Computed values

| compound | symmetry | theory | result |
|---|---|---|---|
| ScInN2 | R-3m | PBEsol | frequency of the lowest Γ-point optical mode (negative values denote imaginary frequencies) 133.2 cm-1; mean clamped-ion dielectric constant 9.093 |
| ordered CdS0.25Se0.25Te0.5 | R3m, #160 | PET-OMat-S (machine-learned potential) | frequency of the lowest Γ-point optical mode (negative values denote imaginary frequencies) 24.74 cm-1 |
| SnPtS4 | P2/m | MACE-MPA-0+D3(BJ) (machine-learned potential) | frequency of the lowest Γ-point optical mode (negative values denote imaginary frequencies) 97.06 cm-1 |
| ordered Hg0.5Zn0.5Se0.5Te0.5 | R3m, #160 | PBE | frequency of the lowest Γ-point optical mode (negative values denote imaginary frequencies) 27.42 cm-1 |
| intermetallic AuIn4 | Ccce, #68 | MACE-MPA-0 (machine-learned potential) | frequency of the lowest Γ-point optical mode (negative values denote imaginary frequencies) 32.29 cm-1 |
| intermetallic MoNi | P4/nmm, #129 | PET-OMat-S (machine-learned potential) | frequency of the lowest Γ-point optical mode (negative values denote imaginary frequencies) 37.49 cm-1 |
| CuSn4 | Ccce | PBE+D3(BJ) | frequency of the lowest Γ-point optical mode (negative values denote imaginary frequencies) -62.33 cm-1 |
| Cu2ZrWO6 (copper zirconium tungsten oxide) | R-3, #148 | PET-OMAD-S (machine-learned potential) | frequency of the lowest Γ-point optical mode (negative values denote imaginary frequencies) 76.26 cm-1 |
| ordered YSc0.5In0.5N2 | I-4m2, #119 | r2SCAN | frequency of the lowest Γ-point optical mode (negative values denote imaginary frequencies) 55.10 cm-1 |
| ordered Sn0.5Si0.5O2 | C2221, #20 | SevenNet-0 (machine-learned potential) | frequency of the lowest Γ-point optical mode (negative values denote imaginary frequencies) 48.58 cm-1 |
| PdNiGe2 (palladium nickel germanide) | Pmn21, #31 | PET-OMat-S (machine-learned potential) | frequency of the lowest Γ-point optical mode (negative values denote imaginary frequencies) 82.40 cm-1 |
| ordered Cd0.4Zn0.6S0.6Se0.4 | R3m, #160 | Stillinger-Weber (force field) | frequency of the lowest Γ-point optical mode (negative values denote imaginary frequencies) 49.42 cm-1 |